Within r2SCAN+D3(BJ), the (100) surface plane of BiBO₃ [P2₁/c] (12.4-Å-thick slab) is found to have a valence band maximum below the vacuum level of 5.94 eV.
Within DFT (r2SCAN), the (101̄0) surface plane of AlCo₃Zr₂ [P6₃/mmc] (13.1-Å-thick slab) is found to have a DOS near E_F (about ±0.2 eV) of 0.921 states/eV per atom.